[LAK on r2SCAN geometries] non-crystalline InGaZnO₄ formed by cooling at 3 kelvin per picosecond, O atom (bonded to 2 In, 1 Ga and 1 Zn; 2.87 Å from the defect) (the lower in coupling of 2 such) at an O vacancy holding one H (charge +1; as H on metal; the missing O was bonded to 2 In and 1 Ga; nearest metals Ga at 1.9 Å, In at 2.0 Å, In at 2.4 Å, Ga at 3.3 Å and Zn at 3.4 Å) (remark: such values missed their lab check; a learned potential made the glass; the sign means little, as η is near 1): ¹⁷O NMR quadrupolar coupling parameter C_Q = -2.36 MHz